DFT results

| formula | space group | case | functional | result |
|---|---|---|---|---|
| AlZr2Mg2 | I4/mmm, tetragonal | - | DFT-PBEsol | density of states within about 0.2 eV of the Fermi level 0.603 states/eV per atom |
| Ga2Cu2ZrY | P-6m2, hexagonal | - | hybrid DFT (HSE06) | density of states within about 0.2 eV of the Fermi level 0.643 states/eV per atom |
| SnGaNi | F-43m, cubic | - | MS-B86bl | density of states within about 0.2 eV of the Fermi level 0.336 states/eV per atom; mean Fermi velocity 9.764 10⁵ m/s |
| Pt3TeS2Se3 | Cm, monoclinic | ε_[010] = -1%, uniaxial | vdW-DF3-opt1 | density of states within about 0.2 eV of the Fermi level 0.156 states/eV per atom |